Computed values

When the band of the umbrella of SiH3 bonded to Si (one mode per cell) at the reacting site after the step SiH4(g) → SiH3* + H* (at two bonded surface atoms (bare Si and bare Si)) on otherwise H-saturated Si(110) surface (1.3 nm² cell) is calculated with DFT-PBEsol (remark: the product may have lower forms), the harmonic frequency is 806 1/cm. We ran DFT-r2SCAN on C_i in α-quartz SiO2 [P3_221, No. 154] (charge -1, C1 symmetry, local vibrational mode: the highest of 2, mainly a stretch of O-C) (remark: its lab check passed, but had no case like this) and found that its harmonic vibrational frequency is 1300 1/cm, its harmonic frequency with ¹³C substituted for ¹²C at the defect C atom is 1275 1/cm and its harmonic vibrational frequency with ¹⁸O substituted for ¹⁶O at an O site 1.34 Å from the defect C atom is 1273 1/cm.